When an ordered monolayer of the thiol C11H22S (R-SH → RS* + ½ H2, R = undec-10-enyl) on bare Al(111) is calculated with r²SCAN+rVV10 on rev-vdW-DF2 geometries (remark: this kind of calculation missed its lab check), the most favourable monolayer density in terms of energy per molecule (of 3.63, 4.15 and 4.84) is 3.63 molecules/nm².